Calculated properties

r2SCAN+rVV10 predicts that the etch step ClF3(g) → ClF2 (near the surface, with no covalent bond to it) + F (on 1 Se), where the ClF2 is held as an anion (ClF3 breaking its Cl-F bond) on monolayer WSe2 (1.51 nm² surface cell) (remark: charges from the smooth valence density) has a net Bader charge on the Se atom involved in the reaction at the transition state of -0.51 e, a net Bader charge on the Cl atom involved in the reaction at the transition state of 0.97 e and a net Bader charge on the F atom involved in the reaction at the transition state of -0.41 e.